First-principles data

harmonic transition-state theory on optB88-vdW//rev-vdW-DF2 gives the reaction C5H6* → C5H5* + H* on the Rh(100) surface (remark: the same calculation in rev-vdW-DF2 missed its lab check on barriers) a log10 of the forward rate constant in s⁻¹ (200 °C) of 11.3, a log10 of the forward rate constant in s⁻¹ (300 °C) of 11.7, a log10 of the forward rate constant in s⁻¹ (400 °C) of 11.9, a log10 of the backward rate constant in s⁻¹ (300 °C, per site at unit coverages) of 4.1 and a log10 of the reaction probability per collision from the gas (300 °C) of 0.0. r2SCAN+rVV10 predicts that the reaction Hf-O + HBr → Hf-Br + H-O of one molecule with one Hf-O bond in HfSiO$_{4}$ in non-crystalline form (representative Hf–O bond of 2.11 Å, attacked Hf 6-coordinated by O, leaving O bonded to 1 Si and 2 Hf at 92° and 135° to the bond, product state) (remark: a learned potential made the glass; other bonds change too; the attacked bond doesn't fully break) has a Bader charge of the attacked Hf of 2.62 e, a Bader charge of the leaving O of -1.46 e, a Bader charge of the molecule's Br of -0.58 e and a Bader charge of the transferred H of 0.63 e. HSE06 hybrid DFT predicts that H interstitial near the amorphous HfO$_{2}$/amorphous In$_{2}$O$_{3}$ interface (3.2 Å deep in the amorphous In$_{2}$O$_{3}$ measured from interface #1, number of bonds: 1 to O for charge +1 e, 1 to In for charge -1 e) (remark: one site in one model; shallow levels aren't counted) has a stable charge across the gap of amorphous In2O3 of 1 e. r2SCAN+rVV10 gives MeSH adsorbed on bare monoclinic HfO2(-111) (0.76 intact molecules per nm²) (remark: not checked against measurements; at best metastable, as a reacted form is lower in r2SCAN+rVV10) an adsorption energy (negative if bound) of -1.12 eV. r2SCAN+rVV10 on r2SCAN geometries predicts that an extra Ir atom in amorphous Ga2O3 (charge +3, Fermi level at mid-gap, mean over cells' lowest sites) (remark: not checked against measurements; a learned potential made the glass; the glass settled further in some cells) has a solution energy (against bulk Ir) of 0.98 eV and a solution energy (against a free Ir atom) of -6.59 eV. LAK on r2SCAN geometries gives cubic ZnS (F-43m) with In on 6.25% of the Zn sites (1.6×10²¹ cm⁻³) (periodic array of neutral dopants, at the undoped r2SCAN lattice, no spin-orbit coupling) (remark: not checked against measurements) a calculated mean energy of the majority-spin impurity band in the gap (above the valence band edge) of 2.68 eV, a calculated bottom of the majority-spin impurity band in the gap (above the valence band edge) of 2.38 eV, a calculated top of the majority-spin impurity band in the gap (above the valence band edge) of 2.72 eV, a filling of the majority-spin impurity band in the gap of 100 %, a share on In of the majority-spin impurity band in the gap of 43 % and a share on In's neighbors of the majority-spin impurity band in the gap of 46 %. rev-vdW-DF2 gives the reaction Mo(CH2CHCH2)Cp(CO)2* → Mo(CH2CHCH)Cp(CO)2* + H* on Mo(110) precovered with 9.1 NH per nm² (slab cell with a surface area of 1.75 nm²) (remark: this method missed its lab check on clean surfaces' barriers; the layer has a lower arrangement that the search missed; the layer rearranges into a higher form than its reference, and a lower one may exist) an activation barrier from the adsorbed reactant of 0.99 eV and an energy of the transition state relative to the gas-phase reactant of -2.04 eV. r2SCAN meta-GGA predicts that Ti in place of Si at the Σ3 (112)[1-10] symmetric tilt boundary of CaF2-structure CoSi$_{2}$ (solute on the Si site 1.3 Å away from the interface plane, boundary area of 1.04 nm² per solute atom) (remark: not checked against measurements) has a segregation energy from a substitutional site in bulk CoSi2 (negative if bound) of -0.70 eV. r2SCAN meta-GGA gives BP (F-43m) with 3.12% of the P atoms replaced by Ge (1.3×10²¹ cm⁻³) (without spin-orbit coupling, periodic arrangement of neutral dopant atoms, undoped bulk r2SCAN cell dimensions) (remark: not checked against measurements) a band velocity relative to the undoped band's (corrected for the array's band folding, at the Fermi surface) of 0.97, a spectral weight kept by the unfolded band (at the Fermi surface) of 85 %, a share of the band on Ge (at the Fermi surface) of 7.2 % and a share of the band on the replaced atom before doping (at the Fermi surface) of 1.8 %. RPBE ΔSCF on r2SCAN+rVV10 geometries gives an F atom (bonded to 3 W of the surface; one of 2 alike) of reacted SF4 (split into S (on W) and 4 × F (on W)) on adsorbate-free W(110) (at a coverage of 0.88/nm²) (remark: not checked against measurements; other products may be lower) a core-level F 1s binding-energy shift (relative to F bonded to S in gaseous SF4, a mean over 4 such atoms, after adding the adsorbate-free surface's work function) of -4.13 eV. HSE06 hybrid DFT gives Ru$_{Zr}$ in baddeleyite (ZrO$_{2}$) (charge +2, spin 1, about C1 symmetry, nucleus: O with 1 Ru at 1.99 Å and 2 Zr at 2.12 to 2.13 Å, 1.99 Å from the atom with the most spin) (remark: the ground state is unsure) a net p spin on the atom (in its PAW sphere) of 0.025 electrons. PBEsol on HSE06 geometries predicts that F on O's site next to N on O's site in rutile SnO2 [P42/mnm] (charge +1, spin 1/2, about C2v symmetry, nucleus: Sn with 4 O at 2.01 to 2.05 Å, 1 N at 2.09 Å and 1 F at 2.24 Å, 2.09 Å from the atom with the most spin, mean of 2 alike) has a net spin on the atom (in its Voronoi cell) of -0.006 electrons. r2SCAN meta-GGA predicts that B$_{i}$ in alpha-quartz SiO$_{2}$ [#154] (total spin moment of 0 μB in the +1 charge state and 1 μB in the 0 charge state, with a metastable structure in the +1 charge state) (remark: one charge is never the lowest (negative U); such barriers missed their lab check, and real ones can be far lower) has a Marcus capture barrier (electron capture at charge +1) of 0.26 eV, a classical capture barrier from the configuration-coordinate curves (hole capture at charge 0) of 1.50 eV and a Marcus capture barrier (hole capture at charge 0) of 0.71 eV. HSE06 hybrid DFT predicts that a V_N–F pair near the Si$_{3}$N$_{4}$/GaN heterointerface on the polar faces (Si$_{3}$N$_{4}$/GaN interface 1, gallium-polar (0001) orientation of the GaN, 1.4 Å into the GaN) (remark: one site in one model; a metastable level; this method missed its lab check) has a transition level above valence band of GaN (+2/+1) of 2.93 eV and a transition level above valence band of GaN (+1/0) of 2.31 eV. ωB97X-D3(BJ) gives the transition state of the gas-phase abstraction Al(C2H5)3 + O → Al(CH3CH)(C2H5)2 + OH (triplet path) a C-H distance (breaking bond) of 1.28 Å, a C-H Mayer bond order (breaking bond) of 0.53, a O-H distance (forming bond) of 1.24 Å and a O-H Mayer bond order (forming bond) of 0.40. HSE06 hybrid DFT gives C$_{Al}$–Ca$_{Al}$ in corundum (Al$_{2}$O$_{3}$) (charge +1, spin 1/2, about C1 symmetry, nucleus: Al with 6 O at 1.80 to 2.00 Å, 1.8 Å from the atom with the most spin) (remark: a lower, rearranged state exists) a quadrupole coupling eQVzz/h of ²⁷Al of -5.92 MHz, a field-gradient asymmetry η of 0.49, a net spin on the atom (in its Voronoi cell) of -0.003 electrons, a net s spin on the atom (in its PAW sphere) of -0.002 electrons and a net p spin on the atom (in its PAW sphere) of -0.004 electrons. HSE06-D3(BJ)//r2SCAN+rVV10 predicts that the etch step (*Si)(*SiF)SiF2 + H(g) → (*SiF)SiHF2 + *Si• (H• breaking the Si-Si back bond; once the site has reacted with 1 F2) on F-terminated Si(110) (one F per surface Si atom) (A$_{cell}$ = 1.25 nm²) (remark: its k-points omit Γ, so the gap may be too wide) has a calculated gap of the thin slab with its surface states (before the step) of 2.45 eV, a highest occupied level of the slab (before the step, relative to vacuum) of -7.45 eV, a lowest unoccupied level of the slab (before the step, relative to vacuum) of -4.99 eV, a calculated gap of the thin slab with its surface states (after the step, with any gaseous product gone) of 1.55 eV, a highest occupied level of the slab (after the step, with any gaseous product gone, relative to vacuum) of -6.89 eV and a lowest unoccupied level of the slab (after the step, with any gaseous product gone, relative to vacuum) of -5.34 eV. r2SCAN meta-GGA predicts that H_i in a-In-Ga-Zn-O (In:Ga:Zn = 1:1:2) (charge state +1, OH group bound to Zn (1.97 Å) and In (2.13 Å) through O, H···O distance to the next O 1.75 Å) (remark: a learned potential made the glass; this method's wavenumbers just missed their lab check) has a harmonic O-H stretch wavenumber of 3281 cm-1. rev-vdW-DF2 with HSE06 band edges gives Cu$_{Ge}$ in cristobalite-like GeSe$_{2}$ [#122] (chemical potentials referenced to the elemental phases) (remark: not checked against measurements) a formation energy with Fermi level in mid gap of 1.73 eV and a most stable charge with Fermi level in mid gap of -1 e. LAK on r2SCAN geometries predicts that a Zn atom (bonded to 5 O; 3.47 Å from the defect) at an O vacancy holding one H (charge -1; as H on metal; the missing O was bonded to 1 Ga and 2 Zn; nearest metals Zn at 1.3 Å, Zn at 2.0 Å, Ga at 2.7 Å, Ga at 3.2 Å and Ga at 3.4 Å) in amorphous Ga-Zn mixed oxide with a molar Ga-to-Zn ratio of 1:2 (remark: such values missed their lab check; a learned potential made the glass; metals trap two of the electrons, and in HSE06 such forms are almost never as stable as charge +1) has a quadrupole coupling C_Q of ⁶⁷Zn of -24.5 MHz. r2SCAN meta-GGA gives an O atom (bonded to 2 In, 1 Ga and 1 Zn; to 2 In, 1 Ga and 2 Zn without the defect; 3.42 Å from the defect) at interstitial H (charge -1; as H on metal; nearest metals Zn at 1.6 Å, In at 1.9 Å, Zn at 2.4 Å, Zn at 2.5 Å and Ga at 2.9 Å) in amorphous In-Ga-Zn oxide (In:Ga:Zn = 2:1:3) (remark: not checked against measurements; a learned potential made the glass; usually not the lowest form at this charge; without the cell's charged background, about 0.2 eV higher per unit of positive charge; with the core hole its sign may differ) an initial-state O 1s binding-energy shift (relative to its element's mean in the defect-free film) of -0.15 eV and an initial-state O 1s binding-energy shift (relative to the same atom without the defect) of -0.36 eV. LAK on r2SCAN geometries predicts that a Zn atom (bonded to 4 O; 2.47 Å from the defect) at interstitial H (charge -1; as H on metal; nearest metals In at 1.8 Å, Zn at 2.5 Å, Ga at 2.9 Å, In at 3.1 Å and Ga at 3.1 Å) in amorphous InGaZnO$_{4}$ quenched at 3 K/ps (remark: such values missed their lab check; a learned potential made the glass; usually not the lowest form at this charge; includes a lasting rearrangement of the glass; the sign means little, as η is near 1) has a quadrupole coupling C_Q of ⁶⁷Zn of 24.0 MHz. rev-vdW-DF2 predicts that the band of the antisymmetric Si-C stretch of CH3 bonded to Si (mixed with the rock of CH3 bonded to Si; 2 modes per cell) at the reacting site after the step SiMe3(NMe2) → SiMe3* + NMe2* on adsorbate-free Cu(100) (1.0 nm² per periodic cell) (remark: the product may have lower forms) has a mean length of the stretching bonds of 1.907 Å. r2SCAN meta-GGA predicts that O trapped at a vacancy of Hf in HfB2 [P6/mmm] (O next to 1 B) has a Bader charge of O of -1.39 e and a Bader volume of O of 10.0 Å³. binary-encounter-Bethe (BEB) theory on Hartree-Fock orbitals with an ωB97M-V threshold gives gaseous Si(nPr)(OMe)2 (name: dimethoxo(propyl)silicon) (remark: this method missed its lab check) a peak total electron-impact ionization cross section of 19.3 Å². r2SCAN+rVV10//rev-vdW-DF2 predicts that the reaction HCHO* → CH2* + O* on Ru(0001) precovered with 2.9 tmm per nm² (1.02 nm² cell, tmm: trimethylenemethane) (remark: the same calculation in rev-vdW-DF2 missed its lab check on clean surfaces' barriers) has an activation barrier from the adsorbed reactant of 1.20 eV, a reverse activation barrier from the separately adsorbed products of 2.18 eV and an energy of the transition state less that on the clean surface, both relative to the gas of 0.57 eV. r2SCAN+rVV10 gives Gd-substituted Pbca ZrO$_{2}$ (antipolar orthorhombic), Gd/(all cations) = 12.5%, compensating O vacancy site fraction = 3.12% (ε$_{xx}$ = ε$_{yy}$ = 0% referred to the polar phase's (001) plane, this phase's own lowest-energy orientation, one SQS realization, Zr$_{28}$Gd$_{4}$O$_{62}$) (remark: not checked against measurements; a more distorted form of the stress-free polar phase is lower) an energy relative to the polar Pca21 film of -15.4 meV per formula unit. r2SCAN meta-GGA gives solute Pd atoms in Si2 W1 [#139] (chemical potentials bounded by the elemental phases or spontaneous vacancy formation, competing compounds not considered) (remark: not checked against measurements; may not be converged with the cell's size; this route is in doubt) an equilibrium activation energy of diffusion as an interstitial, from its most stable site (W-rich) of 6.29 eV and an equilibrium activation energy of diffusion as an interstitial, from its most stable site (Si-rich) of 6.61 eV. transition-state theory with Eckart tunneling on PBE0-D3(BJ)//ωB97X-D3(BJ) predicts that the gas-phase oxidative addition PtCl2(CO) + HF → PtHCl2F(CO) (remark: the same calculation in ωB97M-V missed its lab check on rates; may be far slower at low pressure) has a log10 of the rate constant in cm³ molecule⁻¹ s⁻¹ (100 °C, high-pressure limit) of -28.7, a log10 of the rate constant in cm³ molecule⁻¹ s⁻¹ (200 °C, high-pressure limit) of -25.4, a log10 of the rate constant in cm³ molecule⁻¹ s⁻¹ (300 °C, high-pressure limit) of -23.2 and a log10 of the rate constant in cm³ molecule⁻¹ s⁻¹ (400 °C, high-pressure limit) of -21.6. HSE06 hybrid DFT gives C on N's site next to Zn on Al's site in wurtzite AlN [P63mc] (charge -1, spin 1/2, about C3v symmetry, nucleus: N with 3 Al at 1.85 to 1.86 Å and 1 Zn at 2.00 Å, 3.3 Å from the atom with the most spin, mean of 3 alike) a net p spin on the atom (in its PAW sphere) of 0.029 electrons. HSE06 on r2SCAN geometries predicts that an O atom (bonded to 2 In and 1 Zn; 3.21 Å from the defect) at interstitial H (charge +1; as a hydroxyl; nearest metals Zn at 2.2 Å, In at 2.6 Å, In at 2.7 Å, In at 2.7 Å and In at 2.9 Å) in amorphous In-Zn oxide (In:Zn = 1:1) (remark: such values missed their lab check; a learned potential made the glass) has a quadrupole coupling C_Q of ¹⁷O of 2.85 MHz. rev-vdW-DF2 predicts that SiH3N(CH3)2 adsorbed on Si-terminated NiSi2(111) precovered with 5.2 CH2CHCH2 per nm² (1.15 nm² cell) (remark: the surface itself rearranges; the layer has a lower arrangement that the search missed; the search may have missed a lower arrangement of the layer) has a C-N bond length within the adsorbate of 1.46 Å, a N-Si bond length within the adsorbate of 1.74 Å and a longest Si-H bond length within the adsorbate of 1.50 Å.